First-principles data

We ran r²SCAN+rVV10 on a surface Hf atom (bonded to 6 O, and to O of the adsorbate; 2.3 Å below the adsorbate-free surface's top heavy atom; one of 2 alike) beside intact adsorbed butanal on non-crystalline HfO2 carrying 6.7 OH per nm² of surface (adsorbed at an areal density of 0.84/nm²) (remark: one small patch, and a learned potential made the glass; a bond of the surface opens) and found that its shortest bond length Hf-O is 2.01 Å, its longest bond length Hf-O is 2.34 Å and its bond length Hf-O (to the adsorbate) is 2.30 Å.